When ZrHfN$_{2}$ in R$\bar{3}$m, rhombohedral is calculated with DFT (PBEsol), the Debye temperature from elastic constants is 576.0 K. We ran PET-OMAD-S (machine-learned potential) on B20 ruthenium monosilicide and found that its Debye temperature from elastic constants is 468.7 K. When wurtzite BeTe in P63mc is calculated with DFT (PBEsol), the Debye temperature from elastic constants is 331.4 K. We ran DFT-LDA on PdHg$_{2}$ in P4/mmm, tetragonal and found that its Debye temperature from elastic constants is 179.6 K.